Computed values

- bare, unpassivated (001) surface of the C54 polymorph of TiSi2, surface Ti atom (bonded to H and 8 Si, and to S of the adsorbate; level with the adsorbate-free surface's top heavy atom) beside reacted H2S (split into SH (on Si and Ti) and H (on Si and Ti)), adsorbed at a surface density of 0.64 × 10¹⁴ per cm²: r2SCAN ΔSCF on r2SCAN+rVV10 geometries (remark: its lab check passed, but had no case like this; the thin slab distorts; the surface is metastable, as it has a lower form; other products may be lower) XPS chemical shift of Ti 2p3/2 from the substrate component 0.62 eV, initial-state Ti 2p3/2 chemical shift referenced to the substrate signal 0.96 eV, Ti 2p3/2 core-level shift from the substrate line (final-state part only) -0.34 eV
- an isolated pair of neutral Mg and Ba atoms, lowest electronic state found, head-on collision, by centre-of-mass energy: scalar-relativistic Hartree-Fock (remark: not checked against measurements) classical turning point at 1000 eV 0.543 Å, classical turning point at 3000 eV 0.3628 Å
- monoclinic hafnium dioxide (space group P21/c), Co incorporated on the Hf sublattice, charge +2, spin 3/2, about C1 symmetry, nucleus: O with 1 Co at 1.90 Å and 3 Hf at 2.17 to 2.29 Å, 1.9 Å from the atom with the most spin: PBEsol on HSE06 geometries (remark: a lower, rearranged state exists; the ground state is unsure; another electronic state than HSE06's) ¹⁷O isotropic hyperfine coupling constant -0.49 MHz, axial component of the ¹⁷O hyperfine tensor, (A∥ − A_iso)/2 2.08 MHz, ¹⁷O quadrupole coupling constant -5.37 MHz, N↑ − N↓ in the atom's Voronoi cell 0.013 electrons
- zb-Ga0.75Sc0.25N:La with La on 16.7% of cation sites, fully relaxed Ga28Sc12La8N48 supercell, one special quasi-random structure: r2SCAN+rVV10 average Bader charge of Ga 1.59 e, average Bader charge of Sc 1.86 e, average Bader charge of La 1.81 e, average Bader charge of N -1.70 e
- oxygen atom transfer from adsorbed MoO(N(CH3)2) to the Mo(111) surface leaving adsorbed Mo(N(CH3)2): harmonic transition-state theory on RPBE//rev-vdW-DF2 log10 of the forward rate constant in s⁻¹ at 200 °C 3.6, log10 of the forward rate constant in s⁻¹ at 300 °C 5.3, log10 of the forward rate constant in s⁻¹ at 400 °C 6.4, log₁₀(k_−1/s⁻¹), reverse step, per site with θ = 1 for each reacting adsorbate, T = 300 °C 8.2
- AlN (aluminium nitride), Ti incorporated on the Al sublattice, net charge +1 e: GGA-PBEsol nearest-neighbor Ti–N distance (3 N atoms) 1.91 Å, spring constant along the Ti–N axis for each of the 3 nearest N atoms 13.2 eV/Å², Ti–N distance (4th nearest N atom) 1.93 Å, Ti–N stretching force constant for the 4th nearest N atom 11.4 eV/Å²
- hydroxylated α-Al2O3(0001), with 15.3 bridging OH per nm², Cl atom (in ClH2Si; bonded to Si; accepting an H bond from O) of the adsorbed product of the step O-H* + SiH2Cl2 → O-SiH2Cl* + HCl, coverage 0.73 per nm²: HSE06 ΔSCF on r2SCAN+rVV10 geometries (remark: not checked against measurements; the product may have lower forms) Cl 2p3/2 binding energy shift relative to Cl bonded to Si in gas-phase SiH2Cl2 -2.17 eV
- gas-phase ion-pair formation e⁻ + ZrCl2(OEt) → ZrCl(OEt)⁺ + Cl⁻ + e⁻: ωB97M-V//ωB97X-D3(BJ) (remark: not checked against measurements) thermodynamic threshold (T = 0 K) 8.16 eV
- Si(111), with one OH on each top Si atom, band of the bend of OH bonded to Si (mixed with the motion of the slab's own bonds; 9 modes per cell), 1.2 nm² cell: r2SCAN+rVV10 (remark: an idealized termination) lower end of the band's harmonic frequency range 905 cm⁻¹, harmonic vibrational frequency of the band's highest mode 943 cm⁻¹
- a-Al2O3/a-Si3N4 stack, N atom (bonded to 3 Si at 1.68 to 1.75 Å; 3.9 Å into the amorphous Si3N4 from the interface) in a stack: HSE (remark: one small model of the interface) IAO atomic charge of nitrogen in the electronic ground state -1.15 e
- methylated amorphous SiO2 (a model of SiOCH), with 2.8 Si-CH3 and 1.4 OH per nm², GeH4 adsorbed, 1.45 nm² cell, gas at 10 Pa: transition-state theory on r2SCAN+rVV10 (remark: not checked against measurements; one patch of a glass that a learned potential made; the slab may have a lower form) log10(equilibrium coverage) of the molecularly adsorbed species at 250 °C, as a fraction of sites and with reactions neglected -7.7
- initially clean amorphous InGaZnO4 after adsorption of 6.0 HBr/nm², surface area of 1.16 nm² per cell: r2SCAN+rVV10 (remark: a rebuilt layer, which a real surface needn't reach; one patch of a glass that a learned potential made) mean Bader charge before modification of surface In bonded to 1 Br of the added atoms 1.84 e, post-modification mean Bader charge of surface In bound to 1 added Br 1.85 e, mean In–O back-bond length before modification, for back bonds that stay intact, surface In bonded to 1 of the added Br 2.086 Å, mean interatomic distance along intact In–O back bonds in the modified surface, for surface In binding 1 added Br 2.169 Å